Computed values

Within r²SCAN, Zn2PN3 [Cmc21] (remark: signs depend on the cell's orientation) is found to have an ionic contribution to the Pockels coefficient r23 of -0.08 pm/V.